## InGa3Al2P6 (C2), (100) surface, 17.6 Å film
r2SCAN meta-GGA results
calculated band gap: 1.4 eV

## BaPt2Zn4, (100) film, around 8 Å in thickness, indices relative to the ordered structure's axes, outermost Zn exchanged for Cd
HSE06 hybrid DFT results
calculated band gap: 0.0 eV